Calculated properties

r2SCAN run on CoAl4 (space group Cmmm), interstitial Ar finished: relaxation volume of one Ar interstitial = 26.6 Å3, net cell magnetic moment change ΔM for one added Ar atom = 0.00 Bohr magnetons